compound & symmetry & case & method & result \\
\hline
Ge$_{3}$SiC & Cm & Al$_\text{Si}$ center (next to 1 C), Al doping level: 16.7% & optB88-vdW & N(E) within ~0.4 eV of E$_{F}$ 0.083 states/eV per atom \\
YNbN$_{2}$ & P6$_{3}$/mmc & - & PBEsol & N(E) within ~0.4 eV of E$_{F}$ 0.035 states/eV per atom \\
Pt$_{2}$SbSe$_{3}$ & P$\bar{3}$ & Mn$_\text{Sb}$ center, site fraction 1/6 & PBEsol & N(E) within ~0.4 eV of E$_{F}$ 0.393 states/eV per atom; degree of spin polarisation around E$_{F}$ -4.84 %; net spin magnetic moment per cell 4.297 μ_B; max. atomic spin moment m$_{s}$ 4.206 μ_B \\
L12-ordered Fe$_{3}$Pt & - & Si$_\text{Pt}$ center, site fraction 1/8 & PBEsol & N(E) within ~0.4 eV of E$_{F}$ 1.250 states/eV per atom; degree of spin polarisation around E$_{F}$ -18.63 %; max. atomic spin moment m$_{s}$ 2.563 μ_B \\